Within HSE06 hybrid DFT, Na4SnP2 (space group #166) (remark: doubtful: it includes the strain energy of another functional's geometry) is found to have a formation energy of -0.16 eV/atom. Experimentally, InSb (cubic, F-43m) has a formation enthalpy of -30.5 kJ/mol (298 K). wurtzite InSb (space group P63mc) was studied in DFT-LDA (remark: doubtful: it includes the strain energy of another functional's geometry), where its formation energy equals -0.07 eV/atom. Within rev-vdW-DF2, HfTi2Se6 (space group C2/m) is found to have a formation energy of -1.19 eV/atom. La2PtPd (space group #26) was studied in OFR2 (remark: doubtful: it includes the strain energy of another functional's geometry), where its formation energy equals -1.02 eV/atom. Within DFT-LDA, Y4AsSb3 (space group #65) (remark: doubtful: it includes the strain energy of another functional's geometry) is found to have a formation energy of -1.31 eV/atom. Within HSE06 hybrid DFT, CaZrN2O8 (space group #147) (remark: doubtful: it includes the strain energy of another functional's geometry) is found to have a formation energy of -1.29 eV/atom. Within HSE06 hybrid DFT, CoNi2Ag3Al6 (space group #6) is found to have a formation energy of -0.30 eV/atom. CsInTe (space group Cmcm) was studied in MS0, where its formation energy equals -0.73 eV/atom. Pd5GaP (space group P4/mmm) was studied in r2SCAN meta-GGA, where its formation energy equals -0.59 eV/atom. H2AlCl5 (space group #1) was studied in r2SCAN+D3(BJ), where its formation energy equals -1.18 eV/atom. Within DFT (PBEsol), Mg4Pd3Cu (space group #63) is found to have a formation energy of -0.54 eV/atom. Ru3In2B2 (space group #65) was studied in r2SCAN+SOC, where its formation energy equals -0.08 eV/atom. BaSrSn2Se4 (space group #10) was studied in PET-MAD-S 1.6 (machine-learned potential), where its formation energy equals -1.35 eV/atom. KTlIn2ICl3 (space group #6) was studied in DFT (PBEsol), where its formation energy equals -1.05 eV/atom. LaCoAl4 (space group #63) was studied in r2SCAN meta-GGA, where its formation energy equals -0.47 eV/atom. Within DFT (PBEsol), Hf3Ti5C4S2O2 (space group #6) is found to have a formation energy of -1.55 eV/atom.